First-principles data

r2SCAN meta-GGA predicts that SrCaCu2H6 (C2/c, no. 15) has an electron DOS effective mass of 0.43 m₀, an effective conduction band density of states (300 K) of 7.2e+18 cm^-3, an energy distance from the lowest conduction band to the next of 1.27 eV, a mh of 0.65 m₀, a density-of-states mass md* for holes of 0.97 m₀ and an effective DOS Nv (T = 300 K) of 2.4e+19 cm^-3.

r2SCAN+rVV10 gives C6H18O8P2Zn (C2/c, no. 15) an electron DOS effective mass of 1.7 m₀, an effective conduction band density of states (300 K) of 5.7e+19 cm^-3, an energy distance from the lowest conduction band to the next of 0.92 eV, a mh of 1.5 m₀, a density-of-states mass md* for holes of 11 m₀ and an effective DOS Nv (T = 300 K) of 9.7e+20 cm^-3.

r2SCAN+U gives LaInMo2O8 (P-3m1) an electron DOS effective mass of 3.4 m₀, an effective conduction band density of states (300 K) of 1.6e+20 cm^-3, an energy distance from the lowest conduction band to the next of 0.00 eV, a mh of 2.8 m₀, a density-of-states mass md* for holes of 2.7 m₀ and an effective DOS Nv (T = 300 K) of 1.1e+20 cm^-3.

r2SCAN meta-GGA predicts that Rb3AgSi4 (Pmmn, no. 59) has an electron DOS effective mass of 0.99 m₀, an effective conduction band density of states (300 K) of 2.5e+19 cm^-3, an energy distance from the lowest conduction band to the next of 0.00 eV, a mh of 0.59 m₀, a density-of-states mass md* for holes of 4.4 m₀ and an effective DOS Nv (T = 300 K) of 2.3e+20 cm^-3.